{"formula": "GaZr4S8", "sg": "F-43m, no. 216", "xc": "r2SCAN", "reflectivity for light of wavelength 450 nm [%]": 35, "reflectivity for light of wavelength 550 nm [%]": 19, "reflectivity for light of wavelength 633 nm [%]": 12, "reflectivity for light of wavelength 650 nm [%]": 10}